{"formula": "SnS", "case": "sheet", "xc": "MS2", "ionization potential [eV]": 4.85}
{"formula": "CaLa2Cu2O6", "sg": "I4/mmm", "expt.": "a = 3.834, c = 19.517 Å", "xc": "DFT (PBEsol)", "density [g/cm³]": 6.521, "mean distance to the nearest neighbour [Å]": 2.099, "lattice constant a [Å]": 3.791, "lattice constant c [Å]": 19.17, "mean distance from the Ca site to its 8 nearest neighbours [Å]": 2.464}
{"formula": "orthorhombic Ta3As5", "sg": "Pmmm", "case": "P = 4 GPa", "xc": "DFT (r2SCAN)", "longest distance from Ta to its first shell of neighbours [Å]": 2.833, "change in volume [%]": -2.520}
{"formula": "B2 RuSc", "sg": "Pm-3m", "xc": "SevenNet-l3i5 (machine-learned potential)", "bulk modulus [GPa]": 142}
{"formula": "trigonal InAlAsSb", "sg": "P3m1", "case": "keeping the InAlPSb lattice", "xc": "DFT (PBEsol)", "bulk modulus [GPa]": 69}
{"formula": "monoclinic MgCd2Zn3O6", "sg": "Cm", "case": "+1.2% equibiaxial strain in (100)", "xc": "mBJ", "mean electron effective mass [electron masses]": 0.34}
{"formula": "Ge2ZrHfO6", "sg": "P4/mmm", "xc": "DFT (PBE)", "remark": "doubtful", "hole mass (harmonic mean over directions) [m_e]": 1.665}
{"formula": "GaAsP2", "case": "atomically thin sheet, +0.75% uniaxial strain along the shortest lattice vector", "xc": "DFT (PBEsol)", "remark": "doubtful", "ionization potential [eV]": 5.51}